DFT results

| Formula | System | Functional | Remark | Bond length N-H [Å] | Bond length N-Si [Å] | Bond length N-Ru (to the adsorbate) [Å] | Hydrogen-bond length from H to its acceptor (donated to N) [Å] |
|---|---|---|---|---|---|---|---|
| β-Si₃N₄(0001) (6.0 NH₂/nm², 6.0 NH/nm²) | surface N atom (bonded to 2 H and Si, and to Ru of the adsorbate; donating an H bond to N; 0.1 Å above the adsorbate-free surface's top heavy atom) beside the adsorbed product of the step Ru(chd)(CO)3 → Ru(chd)(CO)2* + CO (chd = 1,3-cyclohexadiene), coverage 0.67 per nm² | r2SCAN+rVV10 | the product may have lower forms | 1.02 | 1.78 | 2.24 | 2.15 |